DFT results

We ran SOGGA on TiZn2Si [#123] (biaxially strained by -2% in the (001) plane) and found that its lowest optical phonon at the zone centre (negative if imaginary) is 165.6 cm⁻¹. We ran GGA-PBEsol on Hf2MoAl3 [R-3m] and found that its density of states within about 0.2 eV of the Fermi level is 0.678 states/eV per atom, its shear modulus (Hill average) is 90.46 GPa, its Young's modulus (Hill average) is 224.5 GPa, its elastic constant C11 is 251.6 GPa, its elastic constant C12 is 83.63 GPa and its elastic constant C13 is 90.19 GPa. When Ba3Br5Cl [#38] is calculated with GGA-PBEsol (remark: doubtful), the hole mass (harmonic mean over directions) is 0.970 m_e. When LaGaSe2 [R-3m] is calculated with DFT-LDA, the formation energy is -1.24 eV/atom. When Pd3Au [I4/mmm] is calculated with optB88-vdW, the formation energy is -0.05 eV/atom. We ran HSE on Zr5CN4 [P-6m2] (on the lattice of Nb5CN4) and found that its theoretical band gap is 0.00 eV. We ran r2SCAN+D3(BJ)-ATM+SOC on RhCu2In [#123] (uniaxial strain ∥ [001]: +1.2%) and found that its volume is 14.1 Å³/atom. When In3Al2P5 [I-4m2] is calculated with r²SCAN, the mean electron effective mass is 0.22 m_e.